First-principles data

* bimolecular gas-phase addition step BH3 + MoOF4 → MoH(BH2O)F4: ωB97X-D3(BJ) Mo partial charge in the first reactant (Hirshfeld scheme) 1.13 e, d(B–H) of the reacting bond in the second reactant 1.20 Å, Mayer bond index for the B-H bond that reacts in the second reactant 0.98, net atomic charge of B in the second reactant from Hirshfeld analysis 0.18 e